Task: estimate the r2SCAN+rVV10 result for a surface N atom (bonded to 3 Al, and to Hf of the adsorbate; level with the adsorbate-free surface's top heavy atom) beside intact adsorbed Hf(NEtMe)4 on clean AlN(10-10) slab (coverage 0.59 per nm²) (remark: partly dissociated, with a bond stretched by over 18%; at best metastable, as a reacted form is lower).
Answer: shortest bond length N-Al 1.86 Å, longest bond length N-Al 1.89 Å and bond length N-Hf (to the adsorbate) 2.25 Å